crystal & symmetry & method & result \\
\hline
LiZn$_2$ReN$_4$ (lithium zinc rhenium nitride) & Pmn2$_1$ & DFT-r2SCAN & electron mass (along a) 1.0 m_e; electron mass (along c) 1.0 m_e; electron mass (along b) 4.2 m_e \\
Ru$_2$SeS$_3$ & P2$_1$ & DFT-r2SCAN & electron mass (at 4° from [101]) 0.36 m_e; electron mass (along b) 0.37 m_e; electron mass (at 4° from [10−1]) 0.39 m_e \\
CaSeO$_3$ & P2$_1$/m & DFT-r2SCAN & electron mass (at 19° from [10−1]) 1.2 m_e; electron mass (along b) 1.9 m_e; electron mass (at 5° from [101]) 4.8 m_e \\
CsErMnCl$_6$ (cesium erbium manganese chloride) & P312 & r²SCAN+U+rVV10 & electron mass (in the ab plane) 4.3 m_e; electron mass (along c) 22 m_e \\
MgFeAs$_2$O$_7$ & P2$_1$/c & r²SCAN+U & electron mass (at 12° from the normal to the ab plane) 0.41 m_e; electron mass (at 12° from a) 0.43 m_e; electron mass (along b) 0.47 m_e \\
intermetallic CsK$_3$ZnBi$_2$ & P6$_3$/mmc & r²SCAN+rVV10 & electron mass (in the ab plane) 0.21 m_e; electron mass (along c) 0.15 m_e \\
Ag$_2$PdO$_2$ (silver palladium oxide) & C2/m & DFT-r2SCAN & electron mass (along b) 0.53 m_e; electron mass (at 27° from [101]) 0.65 m_e; electron mass (at 12° from [10−1]) 1.6 m_e \\
CaO3 & Aea2 & DFT-r2SCAN & electron mass (along b) 0.94 m_e; electron mass (along a) 2.0 m_e; electron mass (along c) 2.4 m_e \\